First-principles data

SrY2Se2S2 [P2/m], 3 + 3 superlattice
functional: PBEsol
hole effective mass (harmonic mean over directions): 0.593 m_0

ScTiCuAl3 [P3m1], 1 + 1 superlattice
functional: r2SCAN
density of states N(E) averaged over approximately E_F ± 0.4 eV: 0.503 states/eV per atom